First-principles data

According to DFT (PBEsol), a film, in (001) orientation, of NaP (about 10 Å thick, with Cs for the outermost Na) has an E_vac − E_CBM of 0.80 eV. At the HSE06 hybrid DFT level, the (100) surface of RbNaSe [P4/nmm] (4.8 Å film) shows a valence band maximum below the vacuum level of 3.21 eV. At the r²SCAN+rVV10 level, Mn substituting for Pd in PdTe5 [P2/m] (1 in 4) shows a DOS near E_F (about ±0.4 eV) of 0.397 states/eV per atom, a spin polarization near the Fermi level of 9.53 %, a total magnetic moment per cell of 3.607 μB and a largest atomic spin magnetic moment of 3.972 μB. At the SCAN level, Hf replacing Ca (Hf_Ca) in CaAu2Al [#194] (1 in 8) (remark: doubtful: it includes the strain energy of another functional's geometry) shows a substitution energy E_sub of 0.77 eV.